DFT results

| Crystal | Case | Method | Remark | Solute-induced increase in specific grain boundary resistance [fΩ m²] | Resistance-area product [fΩ m²] | Mean probability of electron backscattering at the interface [%] | Landauer–Büttiker conductance per unit area [×10¹⁵ S/m²] |
|---|---|---|---|---|---|---|---|
| P-doped Σ5 (310)[001] symmetric tilt grain boundary in bcc Mo | interstitial, 1.27 solute atoms per nm² | PBEsol + Landauer transport | the same calculation in r2SCAN missed its lab check on pure metals' clean boundaries; may not be converged | 0.078 | 0.715 | 47.5 | 0.6643 |
| F segregants at the asymmetric 52.2° Σ75 (3 $\bar{4}$ 0)/(2 $\bar{1}$1 10) grain boundary in fcc Cu | lowest arrangement found, 4.17 solute atoms per nm² | r2SCAN + Landauer transport | this method missed its lab check on pure metals' clean boundaries; the solute changed the boundary's structure | 0.338 | 0.534 | 38.4 | 0.7194 |